Formula; Case; Functional; Remark; Result
amorphous indium gallium zinc oxide (In:Ga:Zn = 1:1:4 in atomic ratio) with interstitial hydrogen; structure 5, 156 atoms per cell; HSE06 (relaxed in HSE06) + transition-state theory with r2SCAN prefactors; "a learned potential made the glass; the activation energy is too high, to judge by measurements"; "log₁₀(D / cm² s⁻¹) in charge state +1 at 100 °C -17.8; log₁₀(D / cm² s⁻¹) in charge state +1 at 200 °C -14.1; log₁₀(D / cm² s⁻¹) in charge state +1 at 300 °C -11.7; log₁₀(D / cm² s⁻¹) in charge state +1 at 400 °C -10.0"
O-vacancy defect in an a-In-Zn-O film composition of In:Zn = 1:2 (atomic); structure 5, 156 atoms per cell; r2SCAN + transition-state theory; "a learned potential made the glass; not checked against measurements; corrected for the glass's own relaxation"; "log₁₀(D / cm² s⁻¹) in charge state +2 at 100 °C -17.4; log₁₀(D / cm² s⁻¹) in charge state +2 at 200 °C -13.8; log₁₀(D / cm² s⁻¹) in charge state +2 at 300 °C -11.4; log₁₀(D / cm² s⁻¹) in charge state +2 at 400 °C -9.9"
an O vacancy in amorphous Ga-Zn oxide (Ga:Zn = 1:5); 150-atom sample no. 7; r2SCAN + transition-state theory; "a learned potential made the glass; not checked against measurements; corrected for the glass's own relaxation"; "log₁₀(D / cm² s⁻¹) in charge state +2 at 100 °C -21.2; log₁₀(D / cm² s⁻¹) in charge state +2 at 200 °C -17.0; log₁₀(D / cm² s⁻¹) in charge state +2 at 300 °C -14.2; log₁₀(D / cm² s⁻¹) in charge state +2 at 400 °C -12.3"
interstitial hydrogen in amorphous In2O3; structure 7, 180 atoms per cell; DD-PBE0 + transition-state theory with r2SCAN prefactors; "a learned potential made the glass; the activation energy is too high, to judge by measurements"; "log₁₀(D / cm² s⁻¹) in charge state +1 at 100 °C -17.1; log₁₀(D / cm² s⁻¹) in charge state +1 at 200 °C -14.0; log₁₀(D / cm² s⁻¹) in charge state +1 at 300 °C -11.9; log₁₀(D / cm² s⁻¹) in charge state +1 at 400 °C -10.5"
interstitial H in amorphous In-Sn-Zn oxide (In:Sn:Zn = 4:1:1); mean over samples; HISS + transition-state theory with r2SCAN prefactors; "a learned potential made the glass; the activation energy is too high, to judge by measurements on In-Ga-Zn oxides"; "log₁₀(D / cm² s⁻¹) in charge state +1 at 100 °C -19.3; log₁₀(D / cm² s⁻¹) in charge state +1 at 200 °C -15.4; log₁₀(D / cm² s⁻¹) in charge state +1 at 300 °C -12.9; log₁₀(D / cm² s⁻¹) in charge state +1 at 400 °C -11.1"
H_i in a-In-Ti-O (In:Ti = 5:1); sample-averaged value; r2SCAN + transition-state theory; "a learned potential made the glass; the activation energy is too high, to judge by measurements on In-Ga-Zn oxides"; "log10 defect diffusivity (cm²/s), 100 °C, EF at conduction band minimum, trapping at q = -1 -18.2; log10 defect diffusivity (cm²/s), 200 °C, EF at conduction band minimum, trapping at q = -1 -14.7; log10 defect diffusivity (cm²/s), 300 °C, EF at conduction band minimum, trapping at q = -1 -12.3; log10 defect diffusivity (cm²/s), 400 °C, EF at conduction band minimum, trapping at q = -1 -10.7"
amorphous indium gallium zinc oxide (In:Ga:Zn = 3:2:1 in atomic ratio) with interstitial hydrogen; structure 2, 174 atoms per cell; HSE06 + transition-state theory with r2SCAN prefactors; "a learned potential made the glass; the activation energy is too high, to judge by measurements"; log10 defect diffusivity (cm²/s), 100 °C, EF at conduction band minimum, trapping at q = -1 -15.2
amorphous indium tin zinc oxide (In:Sn:Zn = 1:1:1 in atomic ratio) with interstitial hydrogen; structure 3, 150 atoms per cell; HISS + transition-state theory with r2SCAN prefactors; "a learned potential made the glass; the activation energy is too high, to judge by measurements on In-Ga-Zn oxides"; "log₁₀(D / cm² s⁻¹) in charge state +1 at 100 °C -17.7; log₁₀(D / cm² s⁻¹) in charge state +1 at 200 °C -14.7; log₁₀(D / cm² s⁻¹) in charge state +1 at 300 °C -12.6; log₁₀(D / cm² s⁻¹) in charge state +1 at 400 °C -11.2"
H_i in a-Sn-Zn-O (Sn:Zn = 1:1); structure 3, 155 atoms per cell; r2SCAN + transition-state theory; "a learned potential made the glass; the activation energy is too high, to judge by measurements on In-Ga-Zn oxides"; "log₁₀(D / cm² s⁻¹) in charge state +1 at 100 °C -15.6; log₁₀(D / cm² s⁻¹) in charge state +1 at 200 °C -12.8; log₁₀(D / cm² s⁻¹) in charge state +1 at 300 °C -11.0; log₁₀(D / cm² s⁻¹) in charge state +1 at 400 °C -9.7"
interstitial H in amorphous In-Ga-Zn oxide (In:Ga:Zn = 1:3:6); 154-atom sample no. 7; HISS + transition-state theory with r2SCAN prefactors; "a learned potential made the glass; the activation energy is too high, to judge by measurements"; "log10 defect diffusivity (cm²/s), 100 °C, EF at conduction band minimum, trapping at q = -1 -19.0; log10 defect diffusivity (cm²/s), 200 °C, EF at conduction band minimum, trapping at q = -1 -15.1; log10 defect diffusivity (cm²/s), 300 °C, EF at conduction band minimum, trapping at q = -1 -12.6; log10 defect diffusivity (cm²/s), 400 °C, EF at conduction band minimum, trapping at q = -1 -10.9"
O-vacancy defect in an a-In-Ga-O film composition of In:Ga = 3:1 (atomic); structure 3, 180 atoms per cell; DD-PBE0 + transition-state theory with r2SCAN prefactors; "a learned potential made the glass; not checked against measurements"; log10 defect diffusivity (cm²/s), 100 °C, EF at conduction band minimum, trapping at q = 0 -18.5
amorphous indium gallium zinc oxide (In:Ga:Zn = 1:4:1 in atomic ratio) with interstitial hydrogen; sample-averaged value; DD-PBE0 + transition-state theory with r2SCAN prefactors; "a learned potential made the glass; the activation energy is too high, to judge by measurements"; log10 defect diffusivity (cm²/s), 100 °C, EF at conduction band minimum, trapping at q = -1 -25.4
H_i in a-In-Zn-O (In:Zn = 1:5); structure 6, 150 atoms per cell; HISS + transition-state theory with r2SCAN prefactors; "a learned potential made the glass; the activation energy is too high, to judge by measurements"; "log₁₀(D / cm² s⁻¹) in charge state +1 at 100 °C -13.9; log₁₀(D / cm² s⁻¹) in charge state +1 at 200 °C -11.4; log₁₀(D / cm² s⁻¹) in charge state +1 at 300 °C -9.8; log₁₀(D / cm² s⁻¹) in charge state +1 at 400 °C -8.7"
hydrogen interstitial (H_i) in a-InGaZnO4 quenched at a rate of 270 K/ps; structure 7, 168 atoms per cell; r2SCAN + transition-state theory; "a learned potential made the glass; the activation energy is too high, to judge by measurements"; "log₁₀(D / cm² s⁻¹) in charge state +1 at 100 °C -16.1; log₁₀(D / cm² s⁻¹) in charge state +1 at 200 °C -13.1; log₁₀(D / cm² s⁻¹) in charge state +1 at 300 °C -11.1; log₁₀(D / cm² s⁻¹) in charge state +1 at 400 °C -9.7"